formula, symmetry, functional, heat of formation [eV per atom]
cubic perovskite lead metastannate, -, PBEsol, -1.43
CoAg2Cu, "P-6m2, No. 187", PBE, 0.28
Pb6C5Ge, P3m1, LDA, 1.33
HfPtSe2Te2, "P2/m, No. 10", rev-vdW-DF2, -0.59
WMoS3Te, P21/m, r²SCAN+rVV10, -0.80
Re3B, "Cmcm, No. 63", LDA, -0.22
Ru4Ge3Pb, "R3, No. 146", PET-MAD-S 1.6+D3(BJ) (machine-learned potential), -0.04
ZrHf3O8, "Cmmm, No. 65", MACE-MPA-0 (machine-learned potential), -3.65